{"formula": "cubic Ba₂RuAlO₆", "sg": "No. 225", "case": "+3% shear strain between [110] and [001]", "xc": "r2SCAN", "remark": "not the ground state", "net magnetic moment μ [μB per atom]": 0.30}
{"formula": "3R-MoSe₂", "case": "-2.4% uniaxial strain along [0001]", "xc": "r2SCAN+D3(BJ)", "total energy per atom referenced to zero strain [meV atom⁻¹]": 2.197, "uniaxial stress (+ tensile, − compressive) [GPa]": -1.338}
{"formula": "rhombohedral ordered Mg₀.₇₅Cd₀.₂₅S₀.₂₅Te₀.₇₅", "sg": "No. 160", "xc": "HSE06", "frequency of the lowest Γ-point optical mode (negative values denote imaginary frequencies) [1/cm]": 51.78}
{"formula": "Ir2Cu3Al3", "sg": "P-62m", "xc": "PBEsol", "bulk modulus K [GPa]": 169}